Within PET-MAD-S 1.6 (machine-learned potential), Cl3FrInTl (No. 65) (remark: doubtful: the cell and its end members may not have kept one structure) is found to have a ΔH_mix relative to FrTl2Cl3 (I4/mmm) and FrIn2Cl3 (I4/mmm) of 1.087 meV per atom.